With r²SCAN, we obtain for Ba2Cd2O2SeTe (space group P3m1) (using the Ba2Zn2O2SeTe cell parameters) a softest optical mode frequency at q = 0 (negative if unstable) of 46.09 cm^-1, an ε_∞ (isotropic average) of 5.331 and a direction-averaged n(0) of 2.309.

With r²SCAN, we obtain for BaPtZnIn (space group R3m) (+1.5% uniaxial strain parallel to [0001]) a softest optical mode frequency at q = 0 (negative if unstable) of 58.30 cm^-1.

With GGA-PBEsol, we obtain for CaMg2Te3 (space group Immm) a softest optical mode frequency at q = 0 (negative if unstable) of 61.14 cm^-1, an ε_∞ (isotropic average) of 8.220, an average κ_L at 300 K of 2.894 W/(m K), an average lattice thermal conductivity of the isotopically pure crystal at 300 K of 2.919 W/(m K) and a direction-averaged n(0) of 2.867.

Calculations on half-Heusler NaCdAs with GGA-PBEsol yield a softest optical mode frequency at q = 0 (negative if unstable) of 130.8 cm^-1.

Calculations on Te2SeSO8 (space group Cm) ((010)-plane biaxial strain: +3%, cell clamped out of plane) with GGA-PBEsol yield a softest optical mode frequency at q = 0 (negative if unstable) of -62.38 cm^-1, an ε_∞ (isotropic average) of 4.545 and a direction-averaged n(0) of 2.132.

With HSE, we obtain for ordered CuGaS0.5Te1.5 (space group C2) a softest optical mode frequency at q = 0 (negative if unstable) of 61.25 cm^-1.

With r²SCAN, we obtain for ordered Cd0.75Zn0.25Te (space group P3m1) a softest optical mode frequency at q = 0 (negative if unstable) of 24.61 cm^-1, an average κ_L at 300 K of 4.021 W/(m K), a κ_L perpendicular to c at 300 K of 4.095 W/(m K), a κ_ph ∥ c at 300 K of 3.875 W/(m K) and an average lattice thermal conductivity of the isotopically pure crystal at 300 K of 4.086 W/(m K).

With r²SCAN, we obtain for Li2Mg (space group Cmcm) a softest optical mode frequency at q = 0 (negative if unstable) of 59.18 cm^-1.

Calculations on Rb3AlGa2O6 (space group C2/m) with GGA-PBEsol yield a softest optical mode frequency at q = 0 (negative if unstable) of 72.30 cm^-1, an ε_∞ (isotropic average) of 3.897 and a direction-averaged n(0) of 1.974.

With GGA-PBEsol, we obtain for Al6P5As (space group C222) (+2.4% uniaxial strain along [010]) a softest optical mode frequency at q = 0 (negative if unstable) of 107.6 cm^-1, an average κ_L at 300 K of 38.90 W/(m K) and an average lattice thermal conductivity of the isotopically pure crystal at 300 K of 38.90 W/(m K).

With PET-MAD-S 1.6 (machine-learned potential), we obtain for SrBe2As2 (space group I4/mmm) a softest optical mode frequency at q = 0 (negative if unstable) of 97.10 cm^-1.

With GGA-PBEsol, we obtain for Ba3Mg2Cu2Bi4 (space group P-3m1) a softest optical mode frequency at q = 0 (negative if unstable) of 32.42 cm^-1.

With GGA-PBEsol, we obtain for In3Al2PSb4 (space group R3m) (+1% biaxial strain in the (0001) plane) a softest optical mode frequency at q = 0 (negative if unstable) of 26.95 cm^-1.

Calculations on Pb2Fe2OS2F2 (space group I4/mmm) (at a pressure of 6 GPa) with r²SCAN yield a softest optical mode frequency at q = 0 (negative if unstable) of 54.57 cm^-1.

With r²SCAN, we obtain for Ti3WPd2 (space group Cmmm) (at a pressure of 4.5 GPa) a softest optical mode frequency at q = 0 (negative if unstable) of 103.4 cm^-1.

Calculations on Lu2Al2GaN5 (space group R-3m) with r²SCAN yield a softest optical mode frequency at q = 0 (negative if unstable) of 60.91 cm^-1, an ε_∞ (isotropic average) of 7.062, a direction-averaged n(0) of 2.657 and a Δn (n_e − n_o) of -0.054.